Calculated properties

Formula  Space group  System  Functional  Remark  Result
tetragonal MgCd$_3$Te$_4$ (magnesium cadmium telluride)  #121  at 300 K  r²SCAN+rVV10  -  median free path (heat carriers) 170 nm; median speed (heat carriers) 1.6 km/s; median lifetime (heat carriers) 93 ps
YAuTe2  Amm2  -  r²SCAN with spin–orbit coupling  The undoped crystal's own electrons and holes change the coefficient by 10 μV/K or more up to 10²¹ per cm³ at 300 K, up to 10²¹ at 600 K and up to 10²¹ at 900 K, and the second set's often at heavier doping and lower temperature too. Those values, of which some even have their sign reversed, hang on the overlap, and on giving electrons and holes the same relaxation time. r2SCAN can close a real gap. HSE06 gives these bands no gap  undoped conductivity over relaxation time (c, 300 K) 3.0 ×10¹⁸ per Ω m s; undoped conductivity over relaxation time (c, 600 K) 3.1 ×10¹⁸ per Ω m s; undoped conductivity over relaxation time (c, 900 K) 3.4 ×10¹⁸ per Ω m s
orthorhombic As1 Ru1 Sb1  #31  -  DFT-r2SCAN  -  electronic permittivity 21.2; ionic permittivity 12.4; refractive index 4.61; birefringence 0.754; reflectance below the gap 0.414; electronic polarisability 11.9 Å³ per formula unit
indium monoarsenide  -  -  r²SCAN+rVV10  -  mean linear thermal expansion (1000 K) 5.4 ppm/K; mean linear thermal expansion (1300 K) 5.4 ppm/K
orthorhombic Br1 O4 Y3  #63  -  DFT-r2SCAN  -  volume 17.3 Å³ per atom
RbHf2Br9  P2/c  -  r²SCAN+rVV10  -  highest phonon frequency 251 cm-1; highest longitudinal phonon frequency at gamma 251 cm-1; mean phonon frequency 107 cm-1; Debye temperature of the mean phonon frequency 205 K; widest phonon gap 23 cm-1; zero point energy 19.9 meV/atom
monoclinic BaCuS$_3$ (barium copper sulfide)  #4  at 300 K  r²SCAN+rVV10  metallic, and in good metals electrons carry most of the heat; the lattice part leaves out scattering by electrons, so may be too high  lattice thermal conductivity 1.7 W/(m K); isotopically pure lattice thermal conductivity 1.8 W/(m K); lattice thermal conductivity in 100 nm grains 1.2 W/(m K); lattice thermal diffusivity 1.1 mm²/s; isochoric heat capacity 1.59 MJ/(m³ K); heat capacity weighted anharmonic linewidth percent of frequency 3.1
cubic Ge3 P4  #215  at 600 K  DFT-r2SCAN  -  cubic forces at classical thermal displacements percent of harmonic 23; four phonon percent of heat carrying phonons scattering 15; tunnelling percent of conductivity 1